Calculated properties

Task: estimate the HSE06-D3(BJ)//r2SCAN+rVV10 result for the etch step Cl2(g) → Cl (on a further Si) + Cl (on the site's own Si and its neighbour Si), with the surface's Si-Si (the named bond) parted (the first reaction of Cl2 near the Si-Si dimer bond of (*Si)2(*SiH)SiCl) on (2×1) Si(100) with H on every dimer atom, one each (1.18 nm² cell) (remark: r2SCAN+rVV10 missed its lab check on barriers; another bond may react more easily).
Answer: ΔE‡ relative to the adsorbed state 0.58 eV, transition-state energy vs. reactants at infinite separation 0.28 eV, transition-state energy relative to the final state, E<sub>TS</sub> − E<sub>FS</sub> 1.87 eV and overall barrier (largest rise from any state to a later one) 0.58 eV